DFT results

AlHf3C (No. 63) / DFT (r2SCAN) / resistivity–mean free path product: 14.3 10⁻¹⁶ Ω m² / best-axis ρλ product: 7.7 10⁻¹⁶ Ω m² / ρλ figure of merit along the least favorable axis: 35.4 10⁻¹⁶ Ω m² / current spin polarization (I_maj − I_min)/(I_maj + I_min): 0.00 %
MnTi2 (No. 139) / DFT (r2SCAN) / resistivity–mean free path product: 14.0 10⁻¹⁶ Ω m² / best-axis ρλ product: 13.2 10⁻¹⁶ Ω m² / ρλ figure of merit along the least favorable axis: 15.7 10⁻¹⁶ Ω m² / current spin polarization (I_maj − I_min)/(I_maj + I_min): 50 %
Ta2GaC MAX phase (P63/mmc) / DFT (r2SCAN) / resistivity–mean free path product: 13.0 10⁻¹⁶ Ω m² / best-axis ρλ product: 9.9 10⁻¹⁶ Ω m² / ρλ figure of merit along the least favorable axis: 34.1 10⁻¹⁶ Ω m² / current spin polarization (I_maj − I_min)/(I_maj + I_min): 0.00 %
InNi2PbO6 (No. 146) / DFT (r2SCAN) / resistivity–mean free path product: 38.6 10⁻¹⁶ Ω m² / best-axis ρλ product: 33.5 10⁻¹⁶ Ω m² / ρλ figure of merit along the least favorable axis: 41.8 10⁻¹⁶ Ω m² / current spin polarization (I_maj − I_min)/(I_maj + I_min): 100 %
Ir2KO6 (No. 162) / DFT (r2SCAN) / resistivity–mean free path product: 114.5 10⁻¹⁶ Ω m² / best-axis ρλ product: 76.4 10⁻¹⁶ Ω m² / current spin polarization (I_maj − I_min)/(I_maj + I_min): 0.00 %
GaCuY2Ge2 (No. 187) / DFT (r2SCAN) / resistivity–mean free path product: 16.3 10⁻¹⁶ Ω m² / best-axis ρλ product: 11.6 10⁻¹⁶ Ω m² / ρλ figure of merit along the least favorable axis: 83.2 10⁻¹⁶ Ω m² / current spin polarization (I_maj − I_min)/(I_maj + I_min): 0.00 %
AgDySi (No. 189) / DFT (r2SCAN) / resistivity–mean free path product: 91.6 10⁻¹⁶ Ω m² / best-axis ρλ product: 60.8 10⁻¹⁶ Ω m² / ρλ figure of merit along the least favorable axis: 122.7 10⁻¹⁶ Ω m² / current spin polarization (I_maj − I_min)/(I_maj + I_min): 0.00 %
Sr3Ge2N2 (No. 11) / DFT (r2SCAN) / resistivity–mean free path product: 50.9 10⁻¹⁶ Ω m² / best-axis ρλ product: 17.7 10⁻¹⁶ Ω m² / current spin polarization (I_maj − I_min)/(I_maj + I_min): 0.00 %
FeMo4Hf9 (No. 194) / DFT (r2SCAN) / resistivity–mean free path product: 23.3 10⁻¹⁶ Ω m² / best-axis ρλ product: 15.5 10⁻¹⁶ Ω m² / ρλ figure of merit along the least favorable axis: 31.0 10⁻¹⁶ Ω m² / current spin polarization (I_maj − I_min)/(I_maj + I_min): -2 %
Ti4CN3 (No. 139) / DFT (r2SCAN) / resistivity–mean free path product: 9.3 10⁻¹⁶ Ω m² / best-axis ρλ product: 7.0 10⁻¹⁶ Ω m² / ρλ figure of merit along the least favorable axis: 28.6 10⁻¹⁶ Ω m² / current spin polarization (I_maj − I_min)/(I_maj + I_min): 0.00 %
Bi3Sr7O2 (No. 139) / DFT (r2SCAN) / resistivity–mean free path product: 50.8 10⁻¹⁶ Ω m² / best-axis ρλ product: 39.5 10⁻¹⁶ Ω m² / ρλ figure of merit along the least favorable axis: 117.4 10⁻¹⁶ Ω m² / current spin polarization (I_maj − I_min)/(I_maj + I_min): 0.00 %
Ti4GeN3 (P63/mmc) / DFT (r2SCAN) / resistivity–mean free path product: 12.0 10⁻¹⁶ Ω m² / best-axis ρλ product: 11.2 10⁻¹⁶ Ω m² / ρλ figure of merit along the least favorable axis: 14.0 10⁻¹⁶ Ω m² / current spin polarization (I_maj − I_min)/(I_maj + I_min): 0.00 %